Relaxed structures from a DFT study of the etch step (*O)3Si(CH3) + HF(g) + NH3(g) → (*O)2SiF(CH3) + *OH + NH3(g) (HF breaking the Si-O back bond, with NH3 as the proton's relay) on amorphous SiO2 with 4.1 Si-CH3 per nm²

They can include metastable forms, forms that only their symmetry keeps from distorting, and reference structures, such as a clean host or a free molecule. Many lattices were held, and may come from another functional. Learned potentials proposed many of the starting structures, and made any amorphous part.

A slab (6 C, 1 F, 28 H, 1 N, 54 O and 29 Si atoms), relaxed in r2SCAN+rVV10 with the first 34 atoms held:
119
Lattice="12.0481 0 0 -0.1842 12.0409 0 0 0 25" pbc="T T F"
H 6.495 8.504 6
H 1.397 2.37 6.221
H 5.891 4.253 6.189
H 11.44 11.547 6.235
O 0.269 11.591 6.618
O 0.771 2.226 6.933
O 8.161 3.645 7.092
H 10.633 4.226 7.212
Si 6.606 3.958 7.436
Si 6.571 8.685 7.449
Si 0.771 0.764 7.654
O 7.192 10.182 7.744
H 2.94 4.14 7.884
Si 9.444 3.98 8.027
O 5.941 2.668 8.148
O 7.549 7.546 8.092
O 5.076 8.57 8.086
O 2.237 0.405 8.21
O 6.488 5.182 8.481
O 9.145 0.083 8.704
O 11.695 0.874 8.784
O 9.067 5.368 8.81
O 3.884 10.753 8.875
O 9.703 2.679 8.951
Si 7.654 6.183 8.968
Si 7.948 10.878 9.001
Si 3.326 0.06 9.347
Si 10.2 1.178 9.301
Si 4.285 9.267 9.312
O 8.806 9.659 9.647
O 2.968 8.441 9.835
O 6.863 11.426 10.101
O 5.329 9.28 10.562
O 2.308 11.819 10.685
Si 3.002 4.305 9.334
O 2.996 5.899 9.475
O 4.468 1.165 9.662
Si 5.359 2.518 9.667
O 4.37 3.744 9.989
O 1.786 3.62 10.17
O 7.334 6.452 10.529
Si 2.855 7.028 10.593
O 6.517 2.619 10.811
O 10.337 1.087 10.901
Si 9.219 9.483 11.205
O 1.427 6.803 11.331
O 10.697 10.053 11.439
O 11.713 3.269 11.583
O 4.151 7.03 11.582
Si 1.282 3.344 11.686
O 9.049 7.971 11.713
Si 7.108 11.459 11.712
O 9.02 3.146 11.817
Si 10.44 2.334 11.934
Si 4.99 8.396 11.918
Si 7.576 2.408 12.024
Si 7.712 7.082 11.968
Si 2.018 0.314 12.127
O 7.936 0.841 12.059
O 8.195 10.349 12.096
O 1.982 1.956 12.233
O 0.329 11.865 12.355
O 6.433 7.962 12.511
O 1.67 4.59 12.685
O 5.884 11.244 12.748
Si 1.184 6.157 12.807
Si 11.45 10.613 12.751
O 3.986 9.256 12.854
O 8.072 5.989 13.077
O 0.336 9.371 13.195
O 2.791 11.668 13.244
O 10.733 1.774 13.409
O 11.731 6.202 13.431
O 7.046 2.726 13.529
O 1.963 7.217 13.782
Si 3.384 10.308 13.931
O 10.403 11.198 13.864
H 10.388 4.328 14.158
H 2.978 2.332 14.296
H 8.922 3.442 14.303
Si 1.166 8.552 14.323
Si 5.993 11.212 14.409
Si 10.307 0.656 14.505
Si 8.563 5.846 14.641
H 7.085 9.091 14.71
H 8.308 10.352 14.734
O 8.744 0.969 14.842
C 9.478 4.245 14.755
O 6.191 0.702 14.93
Si 7.348 1.837 14.902
O 2.267 9.591 14.862
O 4.554 10.699 14.948
Si 11.339 6.638 14.998
O 9.748 6.948 14.998
H 4.201 1.604 15.106
C 7.299 10.105 15.057
N 3.423 2.253 15.206
O 0.067 8.038 15.383
H 6.278 5.485 15.526
H 6.773 7.171 15.625
H 3.872 3.625 15.714
C 7.124 6.142 15.746
H 0.334 0.593 15.792
H 2.753 1.822 15.834
H 9.759 3.97 15.771
H -0.046 4.371 15.806
C 11.335 0.818 16.02
F 4.186 4.509 16.054
C -0.04 5.391 16.192
H 7.261 10.104 16.151
H 11.279 1.825 16.439
H 6.168 3.303 16.445
H 0.998 5.659 16.411
C 7.13 2.78 16.458
H 7.904 3.505 16.689
H 11.01 0.111 16.788
H 7.388 6.012 16.8
H 11.46 5.403 17.139
H 7.098 2.044 17.269
